First-principles data

Q: What does r²SCAN give for In3AlO6 (R3) (-3.6% biaxial strain in the (0001) plane)?
A: The lowest optical-branch frequency at the BZ center (negative for an imaginary mode) is 141.3 1/cm.